- monoclinic ZrO2 [P21/c], F on O's site next to N on O's site, charge +1, spin 1/2, on the O site with 3 Zr at a mean 2.09 Å and the O site with 3 Zr at a mean 2.09 Å, about C1 symmetry, nucleus: Zr with 6 O at 2.06 to 2.30 Å and 1 N at 2.15 Å, 2.15 Å from the atom with the most spin: PBEsol on HSE06 geometries (remark: this charge is never the stable one) quadrupolar coupling constant of ⁹¹Zr -22.1 MHz, site spin magnetisation (Voronoi-cell integration) 0.007 electrons